Computed values

## B19 WIr
vdW-DF-C09 results
remark: doubtful: it includes the strain energy of another functional's geometry
formation energy per atom: -0.32 eV per atom

## IrGe4 (P3121), Ti substituting for Ir, 1 in 6
DFT-r2SCAN results
DOS near E$_{F}$ (about ±0.4 eV): 0.312 states/eV per atom

## MgHf$_{2}$O$_{5}$ (#63)
MACE-MPA-0 (machine-learned potential) results
bulk elastic modulus: 133 GPa

## SrAgAuSnS$_{4}$ (#5)
PET-OMat-S+D3(BJ) (machine-learned potential) results
cell volume per atom: 23.9 Å3/atom

## In3GaN4 (P-4m2), B substituting for Ga, 1 in 8
DFT-HSE06 results
calculated largest gap near E$_{F}$: 0.879 eV
calculated E$_{LUMO}$ − E$_{HOMO}$: 0.879 eV

## K2HfPoO6 (Fm-3m)
DFT-r2SCAN results
length of lattice vector a: 8.208 Å

## TaW2MoSe8 (Cm), neutral W vacancy (site 2 of 2), 24-atom cell
r²SCAN+D3(BJ) results
mean outward displacement of first-shell atoms from the defect site: 0.046 Å
maximum atomic displacement in the host lattice: 0.165 Å

## PbSnSeTe (#166), substitutional Bi impurity at the Te site (next to 6 Pb), 1 out of 8
DFT-HSE06 results
remark: doubtful
substitution energy: 1.62 eV

## RuAsSe (#14)
DFT (LDA) results
remark: doubtful: it includes the strain energy of another functional's geometry
formation energy per atom: -0.46 eV per atom

## K2NaLi3Ni2O4 (C222)
HISS results
remark: doubtful: the cell and its end members may not have kept one structure
KNa$_{2}$NiO$_{2}$–KLi$_{2}$NiO$_{2}$ mixing energy (I4/mmm endmembers as reference): 13.42 meV per atom

## Ti2Sn3S4Se6 (Cm), sheet, 2 layers
rVV10 results
cleavage energy: 0.40 J m⁻²

## monocalcium aluminate (#11), substitutional Pb impurity at the Al site (site 1 of 2), 1 out of 8
EV93 results
M$_{tot}$ per cell: 0.997 Bohr magnetons
maximum atom-resolved spin moment: 0.268 Bohr magnetons

## HfZr$_{2}$S$_{4}$Se$_{2}$ (#164), neutral Zr-on-Hf antisite defect, 63-atom simulation cell
rVV10 results
calculated largest gap near E$_{F}$: 0.548 eV
calculated E$_{LUMO}$ − E$_{HOMO}$: 0.548 eV

## V$_{3}$S$_{5}$ (#1), neutral S vacancy defect (site 2 of 10), 32-atom simulation cell
DFT-r2SCAN results
remark: doubtful
mean outward displacement of first-shell atoms from the defect site: 0.186 Å
maximum atomic displacement in the host lattice: 0.298 Å

## platinum(II) sulfide (#84)
DFT-HSE06 results
calculated largest gap near E$_{F}$: 1.212 eV
calculated E$_{LUMO}$ − E$_{HOMO}$: 1.212 eV
experiment: PtS (P42/mmc): band gap = 0.64 eV (thermal gap)

## (110) Ba$_{2}$AuSb surface (#225), 11.5 Å thick
DFT-HSE06 results
average nearest-neighbor distance ⟨d$_{NN}$⟩: 3.448 Å
slab thickness d between the centres of the outermost atoms: 8.707 Å
shortest interatomic distance d$_{min}$: 3.414 Å

## Ta$_{2}$Ru (#164), substitutional Au impurity at the Ru site, 1 out of 12
DFT-r2SCAN results
length of lattice vector a: 4.536 Å
c lattice constant: 5.533 Å
mean dopant–neighbour distance over the 8 closest atoms: 2.818 Å
relative change in volume per atom: 0.755 %

## TaMo$_{3}$S$_{6}$Se$_{2}$ (#187), substitutional Cl impurity at the S site (site 3 of 3), 1 out of 18
HSE06+D3(BJ) results
remark: doubtful: it includes the strain energy of another functional's geometry
substitution energy: 1.29 eV

## LaIr4B4 (P42/n), P substituting for B, 1 in 16
DFT-r2SCAN results
length of lattice vector a: 7.783 Å
c lattice constant: 3.972 Å
mean dopant–neighbour distance over the 5 closest atoms: 2.232 Å
relative change in volume per atom: 2.002 %

## SnS2 (Fd-3m)
DFT (LDA) results
calculated largest gap near E$_{F}$: 0.919 eV
calculated E$_{LUMO}$ − E$_{HOMO}$: 0.919 eV
experiment: SnS2 (CdI2 type, berndtite, P-3m1): band gap = 2.2 eV

## CaLaAuSn (#216), substitutional Pb impurity at the Sn site, 1 out of 8
DFT-r2SCAN results
length of lattice vector a: 7.643 Å
mean dopant–neighbour distance over the 8 closest atoms: 3.336 Å
relative change in volume per atom: 0.239 %

## In5NP4 (Cm), neutral P vacancy (site 3 of 4), 30-atom cell
optPBE-vdW results
remark: doubtful: the moment doesn't fit the electron count, so bands are partly filled on this k-mesh
M$_{tot}$ per cell: 0.540 Bohr magnetons
maximum atom-resolved spin moment: 0.037 Bohr magnetons

## Ti$_{5}$Co$_{7}$ (#164)
DFT-PBEsol results
net magnetization: 0.14 μB/atom

## CaSb2F12 (P-1)
rVV10 results
bulk elastic modulus: 18 GPa